With AM05, we obtain for ordered Hf0.25Zr0.75Re2 [P3m1, trigonal] (remark: doubtful: it includes the strain energy of another functional's geometry) an alloy formation enthalpy from the P63/mmc parent compounds HfRe2 and ZrRe2 of 0.077 meV atom⁻¹.